RPBE on rescaled r2SCAN geometries gives an unsupported nanowire of diameter 1.17 nm with its axis along [100], made of gold dialuminide (Fm$\bar{3}$m, no. 225) (Al$_{24}$Au$_{12}$ per period, 36 atoms in total) (remark: not checked against measurements; partly reconstructed from the ideal cut) an excess energy over the bulk crystal (0 K) of 0.441 eV/atom and an excess energy per nominal surface area (0 K) of 1.11 J/m².
RPBE on rescaled r2SCAN geometries predicts that an unsupported nanowire of diameter 1.09 nm with its axis along [0001], made of Cu$_2$Al$_3$ (P$\bar{3}$m1, no. 164) (Al$_{19}$Cu$_{13}$ per period, 32 atoms in total) (remark: not checked against measurements) has an excess energy over the bulk crystal (0 K, surplus atoms referred to Cu metal) of 0.344 eV/atom and an excess energy per nominal surface area (0 K, surplus atoms referred to Cu metal) of 1.00 J/m².
PBEsol on rescaled r2SCAN geometries gives an unsupported nanowire of diameter 0.46 nm with its axis along [110], made of triniobium aluminide (Pm$\bar{3}$n, no. 223) (Al$_2$Nb$_5$ per period, 7 atoms in total) (remark: not checked against measurements) an excess energy over the bulk crystal (0 K, surplus atoms referred to Al metal) of 2.385 eV/atom and an excess energy per nominal surface area (0 K, surplus atoms referred to Al metal) of 2.55 J/m².
PBEsol on rescaled r2SCAN geometries predicts that an isolated 1.21 nm thick (010) slab of palladium monosilicide (Pnma, no. 62) (7-atomic-layer-thick film) (remark: not checked against measurements) has an excess energy over the bulk crystal (0 K) of 0.239 eV/atom and an excess energy per nominal surface area (0 K) of 1.58 J/m².
r2SCAN meta-GGA gives an isolated 3.14 nm thick (001) slab of iridium monosilicide (Pnma, no. 62) (40 atomic layers thick, Si surface and Ir subsurface layers on each side, 0.89 Å apart before relaxation) (remark: not checked against measurements) an excess energy over the bulk crystal (0 K) of 0.134 eV/atom and an excess energy per nominal surface area (0 K) of 2.38 J/m².
RPBE on rescaled r2SCAN geometries gives an isolated 1.86 nm thick (110) slab of ruthenium monosilicide (Pm$\bar{3}$m, no. 221) (9-atomic-layer-thick film) (remark: not checked against measurements) an excess energy over the bulk crystal (0 K) of 0.122 eV/atom and an excess energy per nominal surface area (0 K) of 1.43 J/m².
r2SCAN meta-GGA predicts that a free-standing 1.02 nm diameter [100] nanowire of TiSi (Pnma) (36 atoms per repeat, as Ti18Si18) (remark: not checked against measurements; magnetic here, unlike the bulk, perhaps spuriously) has an excess energy over the bulk crystal (0 K) of 0.798 eV/atom and an excess energy per nominal surface area (0 K) of 2.21 J/m².
RPBE on rescaled PBEsol geometries predicts that an isolated 2.38 nm thick (0001) slab of cobalt metal (P6$_3$/mmc, no. 194) (12-atomic-layer-thick film) (remark: not checked against measurements) has an excess energy over the bulk crystal (0 K) of 0.107 eV/atom and an excess energy per nominal surface area (0 K) of 1.87 J/m².
RPBE on rescaled PBEsol geometries gives an unsupported nanowire of diameter 0.87 nm with its axis along [110], made of nickel (Fm$\bar{3}$m, no. 225) (14 atoms per unit cell) (remark: not checked against measurements) an excess energy over the bulk crystal (0 K) of 0.613 eV/atom and an excess energy per nominal surface area (0 K) of 1.96 J/m².
PBEsol on rescaled r2SCAN geometries predicts that a free-standing 2.45 nm thick (0001) film of Ta2N (P-3m1) (15 atomic layers, both faces Ta-terminated and cut 1.26 Å above the next N layer) (remark: not checked against measurements) has an excess energy over the bulk crystal (0 K) of 0.216 eV/atom and an excess energy per nominal surface area (0 K) of 3.20 J/m².
r2SCAN meta-GGA predicts that an unsupported nanowire of diameter 0.79 nm with its axis along [110], made of zirconium trialuminide (I4/mmm, no. 139) (D0_23, 16-atom axial repeat (Al$_{12}$Zr$_4$)) (remark: not checked against measurements; magnetic here, unlike the bulk, perhaps spuriously) has an excess energy over the bulk crystal (0 K) of 0.938 eV/atom and an excess energy per nominal surface area (0 K) of 1.72 J/m².
RPBE on rescaled r2SCAN geometries gives an unsupported nanowire of diameter 2.04 nm with its axis along [100], made of elemental tantalum (Im$\bar{3}$m, no. 229) (60 atoms per unit cell) (remark: not checked against measurements) an excess energy over the bulk crystal (0 K) of 0.533 eV/atom and an excess energy per nominal surface area (0 K) of 2.36 J/m².
PBEsol on rescaled r2SCAN geometries gives an unsupported nanowire of diameter 1.57 nm with its axis along [110], made of tantalum monophosphide (I4$_1$md, no. 109) (Ta$_{29}$P$_{29}$ per period, 58 atoms in total) (remark: not checked against measurements; partly reconstructed from the ideal cut) an excess energy over the bulk crystal (0 K) of 0.664 eV/atom and an excess energy per nominal surface area (0 K) of 2.69 J/m².
PBEsol on rescaled r2SCAN geometries predicts that an isolated 0.63 nm thick (01$\bar{1}$2) slab of Pt$_2$Al$_3$ (P$\bar{3}$m1, no. 164) (9-atomic-layer-thick film) (remark: not checked against measurements) has an excess energy over the bulk crystal (0 K) of 0.514 eV/atom and an excess energy per nominal surface area (0 K) of 1.64 J/m².
PBEsol on rescaled r2SCAN geometries predicts that a free-standing 0.48 nm diameter [110] nanowire of OsSi (Pm-3m) (6 atoms per repeat, as Os3Si3) (remark: not checked against measurements; partly reconstructed from the ideal cut) has an excess energy over the bulk crystal (0 K) of 1.915 eV/atom and an excess energy per nominal surface area (0 K) of 2.92 J/m².
PBEsol on rescaled r2SCAN geometries predicts that an unsupported nanowire of diameter 0.87 nm with its axis along [100], made of Ru$_2$Si (Pnma, no. 62) (Ru$_{16}$Si$_8$ per period, 24 atoms in total) (remark: not checked against measurements; partly reconstructed from the ideal cut) has an excess energy over the bulk crystal (0 K) of 1.043 eV/atom and an excess energy per nominal surface area (0 K) of 2.81 J/m².